First-principles data

crystal; space group; system; measured; functional; remark; result
Li3Ga2; R-3m; -; -; r²SCAN; -; bulk modulus 42 GPa
AgHgSBr; P2/m; -; -; HSE06; -; theoretical band gap 2.3 eV
K2MnCrO4; I-4; -; -; PBE; -; "largest atomic moment 3.63 μB; magnetisation 0.27 T"
IrCuB; Fdd2; -; -; PBE; -; bulk modulus 192 GPa
CuMg(CO3)2; P-1; -; -; r²SCAN; -; volume 9 Å³ per atom
Ba2AsCl; R-3m; -; -; HSEsol; -; formation energy -1.9 eV per atom
KLi2MnF6; R-3; -; -; r2SCAN+U; the magnetic order is undecided; "largest atomic moment 4.29 μB; magnetisation 0.38 T; lead of parallel spins over the best other order 0.0 meV per magnetic atom"
Sc2Ni2GeTe; P-4m2; -; -; PBE; -; volume 18 Å³ per atom
zirconium phosphite; P-3; -; -; r2SCAN+rVV10; -; magnetic moment 0.0 μB per atom
CsYHgO3; Cmcm; -; -; HSE06; -; theoretical least direct gap 3.88 eV
CaCr2O4; Fd-3m; double counting: following, kelvin: 600; -; PBEsol+DMFT at 600 K, paramagnetic; -; "gap of the paramagnet by DMFT 3.0 eV; paramagnet's largest lasting local moment along one axis by DMFT 2.9 μB; largest instantaneous local moment along one axis by DMFT 3.08 μB"
K2LiAlH6; P63mc; -; K2LiAlH6 (R-3m): density 1.571 g/cm³; r²SCAN; -; "density 1.61 g/cm³; energy above competing phases -19 meV/atom; cohesive energy 2.46 eV/atom"